DFT results

We ran LAK on Ge$_{13}$Sn$_{3}$ [#8] (remark: doubtful: it includes the strain energy of another functional's geometry) and found that its enthalpy of formation is 0.05 eV atom⁻¹.
When pseudocubic In$_{2}$CdSe$_{4}$ (-1.2% [100] uniaxial strain) is calculated with DFT (PBEsol) (remark: doubtful), the low-frequency dielectric constant is 11.8.
When Au$_{2}$RbBr$_{3}$ [#63] is calculated with DFT (PBE), the theoretical density is 5.799 g/cm^3, the mean distance to the closest neighbouring atom is 2.821 Å, the a-axis length is 10.58 Å, the lattice constant b is 13.83 Å, the lattice parameter c is 5.631 Å and the mean distance d$_{avg}$ of the 8 nearest atoms from the Rb site is 3.643 Å.
When Ag2SnCl6 [P4/mnc] is calculated with DFT (PBE), the enthalpy of formation is -0.72 eV atom⁻¹.
When SnZn2S3 [P3m1] is calculated with DFT (PBE), the calculated VBM–CBM gap is 0.45 eV.
We ran DFT (PBEsol) on ScGa$_{3}$O$_{6}$ [#146] (R3 configuration, 39% heteroatomic pairs) and found that its E − E(R3 order, 50% unlike pairs) is 1.068 meV per atom.
When hexagonal MoP is calculated with DFT (PBE), the enthalpy of formation is -0.68 eV atom⁻¹.
When In$_{4}$AgNi$_{6}$Pd [#25] ((001) biaxial strain, ε = +0.75%) is calculated with DFT (PBE), the d$_{max}$ from In to its first coordination shell is 3.058 Å and the strain along the (001) plane normal is -0.652 %.
When Al3PAsSb [Imm2] is calculated with PET-MAD-S 1.6+D3(BJ) (machine-learned potential), the elastic Debye temperature θ$_{D}$ is 369.1 K.
When Fe$_{5}$Y [#191] (under biaxial strain of -3% in the (0001) plane, other dimensions fixed) is calculated with PW91, the mean density of states in a window of roughly ±0.2 eV centred on E$_{F}$ is 0.875 states/eV per atom, the spin polarisation of the electronic states near the Fermi level is -3.56 % and the maximum spin magnetic moment on a single atom is 1.891 μ_B.
We ran DFT (r2SCAN) on W$_{2}$Ta$_{2}$TiC$_{5}$ [#44] and found that its cell volume per atom is 10.6 A^3/atom.
When GaP [#166] is calculated with DFT (r2SCAN), the enthalpy of formation is -0.37 eV atom⁻¹. Measurements on GaP (sphalerite, F-43m) find a formation enthalpy of -24.4 kcal/mol (298 K, dissociation pressure).
We ran GFN1-xTB (tight binding) on Si$_{3}$C$_{2}$ [#44] (at 10 gigapascals) and found that its cell volume per atom is 11.9 A^3/atom.
When Zn6S5Se [P3m1] (-0.75% biaxial strain in the (0001) plane) is calculated with DFT (PBEsol), the strain along the (0001) plane normal is 0.486 %.
We ran DFT (PBEsol) on Hg4ZnSe5 [R3m] (-0.5% biaxial strain in the (0001) plane) and found that its cell volume per atom is 27.5 A^3/atom.
When Ru is calculated with DFT (r2SCAN), the mean density of states in a window of roughly ±0.2 eV centred on E$_{F}$ is 0.786 states/eV per atom, the avg. Fermi velocity v$_{F}$ is 6.683 10⁵ m/s and the temperature of fusion (T$_{fus}$) is 2471 K. When Ru (P63/mmc) is measured, the melting point is 2310 °C (cph).
When Cs$_{4}$RbI$_{3}$Br$_{2}$ [#123] is calculated with PET-MAD-S 1.6+D3(BJ) (machine-learned potential), the modulus of rigidity (Hill average) is 9.57 GPa, the Hill-averaged Young's modulus is 23.31 GPa, the C$_{11}$ is 29.35 GPa, the C$_{12}$ is 5.67 GPa, the C$_{13}$ is 6.11 GPa and the C$_{33}$ is 29.62 GPa.
When Sc$_{4}$YN$_{5}$ [#87] is calculated with PET-OMat-S (machine-learned potential), the C$_{44}$ is 148.8 GPa, the ν$_{H}$ is 0.194, the longitudinal sound speed in the polycrystalline material is 8.976 km s⁻¹, the S-wave velocity of the polycrystalline material is 5.532 km s⁻¹ and the elastic Debye temperature θ$_{D}$ is 789.3 K.
When Y2Ni3AsCl [R3m] (on the lattice of Y2Ni3PCl) is calculated with DFT (LDA), the mean density of states in a window of roughly ±0.2 eV centred on E$_{F}$ is 0.494 states/eV per atom.
We ran AM05 on HfNbCrN3 [P3m1] and found that its net magnetization is 0.37 μ_B/atom.
When Al$_{4}$Ni$_{3}$Co [#229] ((001) biaxial strain, ε = -1%) is calculated with DFT (PBEsol), the theoretical density is 6.149 g/cm^3, the mean distance to the closest neighbouring atom is 2.469 Å, the minimum first-shell coordination distance d$_{min}$ of Ni is 2.469 Å, the d$_{max}$ from Ni to its first coordination shell is 2.469 Å and the strain along the (001) plane normal is 1.514 %.
When Bi$_{2}$LiKO$_{6}$ [#146] is calculated with DFT (PBEsol), the enthalpy of formation is -1.19 eV atom⁻¹.
When GaInAs$_{2}$ [#166] is calculated with DFT (PBEsol), the calculated VBM–CBM gap is 0.00 eV. Experiment gives Ga0.5In0.5As (alloy, F-43m) a band gap of 0.81 eV.
We ran SevenNet-l3i5 (machine-learned potential) on paraelectric NbLiO$_{3}$ and found that its modulus of rigidity (Hill average) is 80.30 GPa, its Hill-averaged Young's modulus is 202.8 GPa, its C$_{11}$ is 254.5 GPa, its C$_{12}$ is 77.94 GPa, its C$_{13}$ is 97.98 GPa and its C$_{33}$ is 224.7 GPa. When NbLiO3 (R3c) is measured, the shear modulus is 68 GPa and the Young's modulus is 170 GPa.